When the surface reaction O3_ads → O2_ads + O_ads on Ir(111) with 2.9 × 10¹⁴ cm⁻² of preadsorbed PF3 (1.03 nm² cell) is calculated with RPBE//rev-vdW-DF2 (remark: a stray imaginary mode, so a lower structure may lie near; an adsorbed state may be short-lived; it may split as it lands; no saddle, as the path falls straight to the products; the top lies below the separated reactants or products), the maximum energy along the proposed reaction path, relative to the adsorbed reactant is -0.01 eV.